{"compound": "ordered InSe0.5S0.5", "space_group": "R3m", "method": "PBE+D3(BJ)", "length of lattice vector a [Å]": 3.955, "lattice constant c [Å]": 24.62}
{"compound": "InAlO3", "space_group": "R32", "system": "point defect Pb_In, site fraction 1/8", "method": "MS2", "total spin magnetic moment of the cell [μB]": 0.926, "largest local magnetic moment (spin contribution) [μB]": 0.196}
{"compound": "ordered In0.25Ga0.75Sb0.25As0.75", "space_group": "Amm2", "method": "WC", "remark": "doubtful: it includes the strain energy of another functional's geometry", "energy of mixing ΔE_mix (reference states: InGa3Sb4 and InGa3As4, both in space group Amm2) [meV per atom]": 45.57}
{"compound": "ordered In0.5Ga0.5N", "space_group": "Pmc2_1", "system": "neutral point defect Vac_In, 32-atom supercell", "method": "PBEsol", "average outward displacement of the defect's nearest neighbors [Å]": 0.162, "largest atomic shift in the host crystal [Å]": 0.234}